Q: What does harmonic transition-state theory on r²SCAN+rVV10//rev-vdW-DF2 give for the reaction Hf(N(CH3)2)CpN* → Hf(N(CH3)2)(Cp)* + N* on Hf/N-terminated HfN(100) (remark: the same calculation in rev-vdW-DF2 missed its lab check on barriers)?
A: The log10 of the forward rate coefficient in s⁻¹ at 200 °C is -15.0, the log10 of the forward rate coefficient in s⁻¹ at 300 °C is -10.1, the log10 of the forward rate coefficient in s⁻¹ at 400 °C is -6.7 and the log10 of the reverse rate constant in s⁻¹ at 300 °C, per site at unit coverages is 9.0.

Q: What does transition-state theory with Eckart tunneling on ωB97M-V//ωB97X-D3(BJ) give for WBr5 + PH3 → W(PH2)Br4 + HBr (gas-phase protonolysis) (remark: this method missed its lab check on rates; strong spin-orbit coupling is left out)?
A: The common logarithm of the limiting high-pressure reaction probability per collision at 100 °C is -14.3, the common logarithm of the limiting high-pressure reaction probability per collision at 200 °C is -12.4, the common logarithm of the limiting high-pressure reaction probability per collision at 300 °C is -11.0 and the common logarithm of the limiting high-pressure reaction probability per collision at 400 °C is -10.1.

Q: What does r²SCAN-D4//ωB97X-D3(BJ) give for RhF6 + Zn(C2H5)2 → Rh(C2H5)F5 + Zn(C2H5)F (gas-phase ligand exchange) (remark: not checked against measurements)?
A: The transition-state enthalpy at 298 K relative to the separated reactants, quartet path, step 2 of 2 is -275.7 kJ mol⁻¹.

Task: estimate the r²SCAN+rVV10 result for the reaction O-In(NMe2)2* + H2O → O-In(NMe2)(OH)* + HNMe2 (co-reactant's ligand exchange; following O-H* + In(NMe2)3 → O-In(NMe2)2* + HNMe2; the grafted In is bonded to one O and two OH of the surface) on hydroxylated (010) surface of β-Ga2O3 with terminal and bridging OH densities of 5.8 and 5.8 nm⁻², respectively (1.37 nm² supercell) (remark: this method missed its lab check on barriers; a barrierless path may exist; a higher saddle may lie on the way; the saddle covers only a later part of the step).
Answer: barrier height with respect to the start of the path 0.04 eV and saddle-point energy relative to the separated reactants -1.24 eV

Task: estimate the DFT-r2SCAN result for grain-boundary F in fcc Au, S11 (113)[1-10] symmetric tilt boundary (solute coverage of one atom per 0.71 nm²) (remark: only its sign was checked against measurements).
Answer: effect of solute on work of separation, per solute atom, Rice-Wang (positive = cohesion-enhancing, negative = embrittling), without solute rearrangement to other surface sites -0.68 eV and ΔW_sep (solute at its as-cleaved surface site) -0.15 J/m^2

Q: What does ωB97M-V/C-PCM//B3LYP-D4 give for HF attack on a Sc(OH)F(H2O)-NHSc(OH)2(H2O) cluster representing ScN with Sc–N bond rupture in aqueous medium (3 extra explicit H2O, [etchant] = 1 M, incoming ligand coordinates to the metal first) (remark: this method missed its lab check; the metal has fewer neighbors than in many solids, so may react far more easily than its film; the metal may hold too few waters; ωB97M-V's barriers on metals are below measured ones; forms with a further bridge, which can be much lower, were left out)?
A: The ΔG‡(25 °C, largest rise from reactants or any earlier minimum) is 37.7 kJ mol⁻¹ and the log10 of the Eyring rate constant per bond (s⁻¹) at 25 °C and 1 M etchant is 6.2.

Task: estimate the DFT-r2SCAN result for an additional N atom in a-Ta50Si20N30 (averaged over cells, highest saddle of the easiest percolating path) (remark: a learned potential made the glass).
Answer: N–host nearest-neighbor distance 1.72 Å and coordination of N 3.3

Task: estimate the optB88-vdW//rev-vdW-DF2 result for an adlayer of atomic C on Al/Cu-terminated θ-CuAl2(101) (supercell area of 1.41 nm²) (remark: not checked against measurements; the surface itself rearranges; may be far too high, as forms that rebuild the surface were set aside).
Answer: average formation energy per adsorbed species at 8.5 per square nanometre, relative to CH4 and H2 in the gas phase 1.89 eV

Task: estimate the RPBE//r²SCAN+rVV10 result for the etch step (*N)SiF3 + HF(g) → *NH + SiF4(g) (HF breaking the last Si-N back bond, with a neighbouring group of the surface as the proton's relay; once the site has reacted with 2 HF) on amorphous Si3N4 with 4.3 NH2 and 4.3 NH per nm² (at the Si that starts bonded to F at 1.57, F at 1.58, F at 1.59 and N at 1.68 Å, whose 1.68 Å bond breaks, 1.16 nm² cell) (remark: not checked against measurements; one patch of a glass that a learned potential made; one site of one small amorphous model; the reference surface relaxed to a lower form; the surface is metastable, as it has a lower form).
Answer: reactant adsorption energy (negative if bound) -0.46 eV and ΔE_rxn (separated reactants → separated products, best site found) -1.40 eV

Task: estimate the DFT-r2SCAN result for the recoil ejection of Hf(NH3) from the surface of aminated monoclinic HfO2(001), with 3.8 bridging NH2 and 3.8 bridging OH per nm², then modified (added HF: 0.9 per nm²) (outward normal recoil of the whole Hf(NH3) group, 5 Hf-O and 1 Hf-F bonds to the surface, Hf 2.72 Å below the highest atom, 1.06 nm² cell at 0 K) (remark: not checked against measurements).
Answer: neutral Hf(NH3) removal energy at frozen geometry 24.87 eV

Q: What does HISS give for Si substituting for Al adjacent to an Al vacancy (Si_Al–V_Al) in w-aluminum nitride (overall spin moment 1 μB when the defect charge is -1, 0 μB when it is -2, metastable arrangement when it is -1) (remark: such barriers missed their lab check, and real ones can be far lower)?
A: The classical electron capture barrier at charge -1 from the configuration coordinate diagram is 1.99 eV, the Eb (Marcus), electron capture, q = -1 is 1.98 eV and the Marcus barrier for valence-band hole capture by the -2 charge state is 1.18 eV.

Q: What does DD-r²SCAN give for Mg substituting for Si adjacent to a Si vacancy (Mg_Si–V_Si) in 4H-silicon carbide (P63mc) (on two quasi-cubic Si lattice sites, total spin moment 0 μB in the 0 charge state and 1 μB in the -1 charge state, a metastable rather than ground state in the -1 charge state) (remark: the same atoms are lower as another defect; the spin is unsure; may be a broken-symmetry spin state; from an extrapolated curve; such barriers missed their lab check, and real ones can be far lower)?
A: The classical barrier for hole capture at charge state -1 (configuration-coordinate diagram) is 1.19 eV.

Task: estimate the LAK ΔSCF on r²SCAN geometries result for an In atom (with a share of the trapped electrons; neighbours O at 2.21, 2.24, 2.36 and 2.37 Å; nearest metal In at 3.07 Å; 2.1 Å from the defect) at an O vacancy holding one H (charge -1; as H on metal; the missing O was bonded to 3 In and 1 Zn; nearest metals In at 2.1 Å, Zn at 2.3 Å, In at 2.4 Å, In at 2.4 Å and In at 3.1 Å) in amorphous oxide with a metal composition of In:Ga:Zn = 1:3:6 (remark: not checked against measurements; a learned potential made the glass; it may ionize in a larger cell; metals trap two of the electrons, and in HSE06 such forms are almost never as stable as charge +1; without the cell's charged background, about 0.2 eV higher per unit of positive charge).
Answer: In 3d core-level binding energy shift relative to the In average in the defect-free film -0.69 eV

Task: estimate the DFT-r2SCAN result for vacancy-mediated Sb diffusion in Ti2AlN (P63/mmc) (on the Al sublattice, in a pair with one Al vacancy).
Answer: Bader charge of Sb in the lowest-energy configuration -1.54 e, μ(Sb) in the lowest-energy state 0 μB, relaxation volume Ω_rel of the lowest-energy state 2.6 Å3, d_min(Sb-Ti) in the lowest-energy configuration 2.78 Å and d_min(Sb-Al) in the lowest-energy configuration 3.01 Å

Task: estimate the PBEsol ΔSCF on r²SCAN+rVV10 geometries result for a Cl atom (in Cl2Mo; bonded to Mo, and to 3 Ta of the surface) of reacted MoCl5 (split into Cl2Mo (on Ta) and 3 × Cl (on Ta)) on bare θ-TaN(0001), ending in Ta (1.12 nm⁻² coverage) (remark: not checked against measurements; the surface is metastable, as it has a lower form; other products may be lower).
Answer: BE(Cl 2p3/2) + Φ(adsorbate-free surface) − BE(Cl 2p3/2, Cl bonded to H in HCl gas) -1.47 eV

Task: estimate the DFT-r2SCAN result for a Zn atom (bonded to 4 O; 3.35 Å from the defect) at interstitial H (charge -1; as H on metal; nearest metals In at 1.8 Å, In at 1.9 Å, Zn at 2.8 Å, Ga at 2.9 Å and Zn at 3.2 Å) in amorphous oxide with a metal composition of In:Ga:Zn = 5:1:3 (remark: such values missed their lab check; a learned potential made the glass; usually not the lowest form at this charge).
Answer: QCC C_Q for Zn-67 -28.9 MHz and electric-field-gradient (EFG) asymmetry η 0.84

Q: What does r²SCAN+rVV10 give for the band of the bend of OH bonded to Hf and Si (one mode per cell) at the reacting site before the step O-HfCl2(OH)* + H2O → O-HfCl(OH)2* + HCl (earlier: HfCl4 binds at O-H and loses Cl as HCl, then H2O replaces the grafted group's Cl with OH, releasing HCl) on α-cristobalite SiO2(101) surface with 4.9 single silanol groups per nm² (1.6 nm² surface cell) (remark: not checked against measurements)?
A: The per-cell infrared absorption intensity for light polarized normal to the surface is 270 km/mol.

Q: What does HISS give for Ag substituting for In (Ag_In) in bixbyite indium oxide (6-fold O-coordinated In site, mean distance 2.18 Å, total magnetic moment 0 μB for q = +2 and 1 μB for q = +1) (remark: a lower electronic state was found; such values missed their lab check)?
A: The photoluminescence linewidth at 0 K for recombination of a conduction-band electron with the defect in charge state +2 is 0.50 eV.

Task: estimate the DFT-HSE06 result for an O vacancy with added H near the Si4O5N2/Si(001) interface (a-Si4O5N2 side of interface 1, d = 4.7 Å) (remark: one site in one model; the passivant doesn't stay bonded at the defect; the defect moves or rebonds away from this site; its rebonding leaves an atom further out short of a bond; its depth differs with its charge).
Answer: net spin moment, q = +3 0.00 μB, nearest-neighbor distance of the H atom, to N, charge state +3 1.032 Å and net atomic charge on the H atom from IAO population analysis, charge state +3 0.36 e

Q: What does optB86b-vdW on r²SCAN geometries give for Be_i diffusion in ZrN (zirconium nitride) (Fm-3m) (remark: not checked against measurements)?
A: The activation energy for migration in three dimensions is 1.30 eV and the highest saddle-point energy along the Be diffusion path relative to bulk Be is 5.75 eV.

Q: What does r²SCAN+rVV10 give for a gain peak (mostly the umbrella of CH3 bonded to Si) in the infrared difference spectrum (after less before, reacting groups only, field normal to the surface, 20 cm-1 line width) of the step SiMe3(NMe2) → SiMe3* + NMe2* on clean Cu(100) (1.0 nm² surface cell) (remark: such values missed their lab check in r2SCAN+rVV10; the product may have lower forms)?
A: The wave number (harmonic) is 1254 cm-1.

Task: estimate the rev-vdW-DF2 result for TiF4 adsorbed on Al-terminated Al3Ti(110) precovered with 3.6 CH3CH(CH2)CH3 per nm² (1.4 nm² cell).
Answer: total net Bader charge summed over the adsorbate atoms -2.04 e, adsorbate-induced work function change 0.13 eV and highest harmonic vibrational frequency of the adsorbate 514 cm-1

Task: estimate the DFT-r2SCAN result for an ordered alloy with manganese at a site fraction x = 1/8 on the gallium sublattice of GaAs (gallium arsenide) (F-43m) (electrically neutral F-43m cell of Ga7MnAs8, tensile test along [111], fully relaxed apart from the imposed strain).
Answer: strain energy at 15% tensile strain 149.6 meV atom⁻¹, strain energy at 16.6% tensile strain 176.7 meV atom⁻¹, strain energy at 17.5% tensile strain 192.5 meV atom⁻¹, strain energy at 18.8% tensile strain 213.5 meV atom⁻¹ and strain energy at 20% tensile strain 230.4 meV atom⁻¹

Task: estimate the HSE06 ΔSCF on r²SCAN geometries result for an In atom (with a share of the trapped electrons; neighbours O at 2.11, 2.16, 2.19 and 2.44 Å; nearest metal Ga at 2.57 Å; 1.87 Å from the defect) at an O vacancy with one H 2.4 Å away (charge -1; as H on metal; the missing O was bonded to 1 In and 2 Ga; the metals nearest to the vacant site are Ga at 1.3 Å, In at 1.9 Å, Ga at 2.2 Å, Ga at 3.6 Å and In at 3.6 Å) in a-InGaO (In:Ga = 1:1) (remark: not checked against measurements; a learned potential made the glass; metals trap two of the electrons, and in HSE06 such forms are almost never as stable as charge +1; without the cell's charged background, about 0.2 eV higher per unit of positive charge).
Answer: In 3d core-level binding energy shift relative to the In average in the defect-free film -0.51 eV

Q: What does r²SCAN+rVV10 give for the reaction H2O → OH* + H* (dissociative adsorption) on anatase TiO2(101) without adsorbates (cell area 1.16 nm²)?
A: The post-reaction bond distance R(H-O) of the newly formed bond is 0.97 Å and the post-reaction bond distance R(O-Ti) of the newly formed bond is 1.84 Å.

Task: estimate the r²SCAN on r²SCAN+rVV10 geometries result for the reaction Si-O + CH3OH → Si-OCH3 + H-O of one molecule with one Si-O bond in a-HfSiO4 (one representative site: d(Si–O) = 1.66 Å, attacked Si neighbors 4 O, leaving O neighbors 1 Si + 2 Hf, ∠Si–O–X = 100°, 101° from this bond) (remark: the same calculation in r2SCAN+rVV10 missed its lab check on reaction energies; a learned potential made the glass; other bonds change too; the search is unsure in glasses with a metal).
Answer: net reaction energy E_rxn (reference: molecule in vacuum and empty glass matrix, negative values favorable) 1.24 eV

Q: What does DFT-r2SCAN give for polar orthorhombic (Pca21) Hf0.5Zr0.5O2 with Mg on 6.25% of the cation sites and Ta on 12.5% of the cation sites (stress-free, one quasi-random Hf13Zr13Ta4Mg2O64 cell, single domain, axis 1 the long one and 3 along the polarization as counted from fluorite) (remark: not checked against measurements)?
A: The d33 is -1.9 pm/V, the d31 is -6.6 pm/V, the d32 is -1.9 pm/V, the d15 is -4.6 pm/V, the d24 is 7.5 pm/V and the d33,f (clamped film, along c) is -3.94 pm/V.

Task: estimate the PBEsol on HSE06 geometries result for Ti substituting for Hf adjacent to a H interstitial defect (Ti_Hf–H_i) in HfZrO4 (HZO) (Pc) (polar orthorhombic phase, Hf and Zr in alternate (001) planes, charge -3, spin 1, about C1 symmetry, nucleus: O with 1 Hf at 2.00 Å, 1 Zr at 2.08 Å and 1 Ti at 2.22 Å, 2.22 Å from the atom with the most spin).
Answer: isotropic ¹⁷O hyperfine constant A_iso 1.55 MHz, anisotropic ¹⁷O hyperfine coupling constant b (A∥ = a + 2b) -0.87 MHz, ¹⁷O NQCC 1.18 MHz and atomic spin population (Voronoi partitioning) 0.036 electrons

Task: estimate the HSE06 on r²SCAN geometries result for a Ga atom (bonded to 4 O; 3.24 Å from the defect) at an O vacancy (charge +2; the missing O was bonded to 1 In and 2 Ga; nearest metals Ga at 1.9 Å, Ga at 2.3 Å, In at 2.5 Å, In at 3.0 Å and Ga at 3.2 Å) in amorphous oxide with a metal composition of In:Ga:Zn = 2:3:1 (remark: such values missed their lab check; a learned potential made the glass).
Answer: C_Q(⁷¹Ga) 24.7 MHz

Task: estimate the DFT-r2SCAN result for Ge on Zr's site next to N on O's site in monoclinic ZrO2 (P21/c) (charge +4, at a 3-fold site of O, C1 symmetry, local vibrational mode: the highest of 2, mainly a stretch of O-N) (remark: its lab check passed, but had no case like this).
Answer: isotopic shift in harmonic frequency on replacing the defect's ¹⁴N with ¹⁵N -23.7 cm-1 and harmonic wavenumber shift Δν for ¹⁸O-for-¹⁶O substitution at one oxygen atom 1.29 Å from the defect's nitrogen -27.5 cm-1

Task: estimate the r²SCAN+rVV10//rev-vdW-DF2 result for Cl/Mo3Si(110) (adatom, Si-terminated surface, preadsorbed Mo at 17.7 nm⁻²) (supercell area of 1.35 nm²) (remark: the same calculation in rev-vdW-DF2 missed its lab check on clean surfaces).
Answer: surface binding energy of the adsorbate, Eb (negative if bound) -5.41 eV and change in adsorbate binding energy from the clean surface (positive = weakened, negative = strengthened) -2.06 eV

Q: What does HSE06//r²SCAN+rVV10 give for the reaction OH(surface) + 1/2 Br2(g) → Br(surface) + 1/2 O2(g) + 1/2 H2(g) on rearranged form of hydroxylated hexagonal La2O3(0001), with OH, after replacing 5.0 OH per nm² by Br (1.20 nm² cell) (remark: not checked against measurements; a rebuilt layer, which a real surface needn't reach)?
A: The average reaction energy from zero to this coverage is 1.10 eV.